Simulation summary

Crystal & Symmetry & Method & Longitudinal wave speed cL in a polycrystal [km/s] & Shear sound speed (polycrystalline) [km/s] & Elastic-constant Debye temperature TD [K] \\
\hline
Sn3GeSe8 & C2 & r²SCAN & 2.403 & 1.384 & 144.8 \\
Pd2Te2SeS & Pm & GGA-PBEsol & 3.806 & 1.883 & 229.4 \\